cubic KTaO₃, As substituting for O (As_O), on 1 of 24 sublattice sites | DFT (PBEsol) | net spin magnetisation per cell: 1.002 μB | largest on-site spin moment: 0.363 μB
cubic Cs₂PtF₆ (space group Fm3̄m), O substituting for F (O_F), 16.7% O doping | DFT (PBEsol) | net spin magnetisation per cell: 1 μB | largest on-site spin moment: 0.506 μB
cubic spinel ZnGa₂O₄, neutral vacancy on the Zn sublattice (V_Zn), supercell of 28 atoms | revPBE+D3 | net spin magnetisation per cell: 2 μB | largest on-site spin moment: 0.455 μB
GeSiO4 (space group C2), neutral F interstitial, 36-atom cell | DFT (PBEsol) | net spin magnetisation per cell: 1 μB | largest on-site spin moment: 0.334 μB
trigonal SnTiS₄ (space group P3̄m1), As substituting for S (As_S) (next to 3 Ti), 6.25% As doping | PBE+D3(BJ) (remark: doubtful) | net spin magnetisation per cell: 0.078 μB | largest on-site spin moment: 0.014 μB
monoclinic GeSi₅N₈ (space group Pm), neutral vacancy on the N sublattice (V_N) (site 5 of 8), supercell of 28 atoms | DFT-LDA (remark: doubtful) | net spin magnetisation per cell: 0.499 μB | largest on-site spin moment: 0.166 μB
orthorhombic Ga₄P₃As (space group Amm2), neutral vacancy on the P sublattice (V_P) (site 2 of 2), supercell of 32 atoms | r2SCAN meta-GGA (remark: doubtful: the moment doesn't fit the electron count, so bands are partly filled on this k-mesh) | net spin magnetisation per cell: 0.889 μB | largest on-site spin moment: 0.075 μB
monoclinic Si₂GeO₆ (space group C2), neutral interstitial H (Hᵢ), supercell of 36 atoms | PBE+D3(BJ) | net spin magnetisation per cell: 1 μB | largest on-site spin moment: 0.769 μB